GaH6NbZr2 (Amm2), P = 1.5 GPa
functional: rVV10
density: 5.510 g/cm³
mean distance to the nearest neighbour: 1.999 Å
mean distance from the Ga site to its 8 nearest neighbours: 2.373 Å

CoFe2Ni2Pt3 (Pmm2), +1.5% biaxial (001) strain at constant perpendicular cell length
functional: DFT (PBEsol)
mean distance to the nearest neighbour: 2.603 Å
shortest distance from Pt to its first shell of neighbours: 2.589 Å
longest distance from Pt to its first shell of neighbours: 2.665 Å

AlIr (P63/mmc)
functional: PET-OMat-S (machine-learned potential)
volume: 16.0 Å³ per atom

CrGe4Mn3 (R3), uniaxial [0001] strain of -1.2%
functional: DFT (PBE)
density of states within about 0.2 eV of the Fermi level: 0.724 states/eV per atom
spin polarisation near the Fermi level: 22.47 %
largest spin moment on one atom: 2.075 μB
energy relative to the unstrained cell: 0.961 meV/atom
uniaxial stress, positive in tension: -1.704 GPa